DFT results

When the F₇Mn₂Mo(100) surface (C2) is calculated with r²SCAN+U, the ionization potential is 6.9 eV. We ran r2SCAN meta-GGA on the CrInO₃(11-20) surface (R3c) and found that its ionization potential is 5.5 eV. We ran r2SCAN meta-GGA on the (10-1) surface of HfTi2O6 (C2/m) and found that its ionization potential is 7.2 eV. When the (10-1) surface of Mg3MoN4 (P2/c) is calculated with r2SCAN meta-GGA, the ionization potential is 4.5 eV. When the (11-28) surface of NaAgF2 (P63/mmc) is calculated with r2SCAN meta-GGA, the ionization potential is 5.8 eV. We ran r2SCAN meta-GGA on the zircon-type scandium vanadate(100) surface (I4₁/amd) and found that its ionization potential is 7.9 eV. When the As₆Ga₈GeTe(110) surface (F-43m) is calculated with r2SCAN meta-GGA, the ionization potential is 5.0 eV. When the CdK₂Sb₂Sr(010) surface (Pmc2₁) is calculated with r²SCAN+rVV10, the ionization potential is 2.0 eV. We ran r2SCAN meta-GGA on the (107) surface of Ba3Mn2As2Te2 (I4/mmm) and found that its ionization potential is 3.7 eV. We ran r2SCAN meta-GGA on the BiF₆RbTl(100) surface (P2₁/c) and found that its ionization potential is 6.8 eV. When the (130) face of V₂O₅ (vanadium(V) oxide) (Cmm2) is calculated with r2SCAN meta-GGA, the ionization potential is 8.7 eV. When the Mn₂NNaS(100) surface (P4mm) is calculated with r2SCAN meta-GGA, the ionization potential is 3.9 eV. We ran r2SCAN meta-GGA on the marinite lithium manganese sulfate(011) surface and found that its ionization potential is 6.0 eV. We ran r²SCAN+rVV10 on the BaCs₂S₅Ti(001) surface (P2₁) and found that its ionization potential is 2.9 eV. We ran r2SCAN meta-GGA on the Al₆O₁₂Te(0001) surface (R-3) and found that its ionization potential is 7.2 eV. When the (100) surface of La14Cr14O39 (C2) is calculated with r²SCAN+U, the ionization potential is 4.4 eV. When the MgN₃ScZr(131) surface (C2/m) is calculated with r2SCAN meta-GGA, the ionization potential is 4.1 eV. We ran r²SCAN+rVV10 on the (110) surface of LiOH·H2O (C2/m) and found that its ionization potential is 5.7 eV. We ran r²SCAN+rVV10 on the Hg₂S₄Sn(001) surface (P-42m) and found that its ionization potential is 6.2 eV. When the (0001) face of CaMg₂N₂ (calcium magnesium nitride) (P-3m1) is calculated with r2SCAN meta-GGA, the ionization potential is 3.2 eV. We ran r2SCAN meta-GGA on the (100) face of KSbF₆ (potassium hexafluoroantimonate) (Fm-3m) and found that its ionization potential is 10.1 eV. When the (100) face of BeAl₂O₄ (beryllium aluminate) (Fd-3m) is calculated with r2SCAN meta-GGA, the ionization potential is 7.0 eV. When the (110) surface of Ca2NiN2 (I4/mmm) is calculated with r2SCAN meta-GGA, the ionization potential is 3.8 eV. When the (100) face of ringwoodite (magnesium orthosilicate) is calculated with r2SCAN meta-GGA, the ionization potential is 7.7 eV.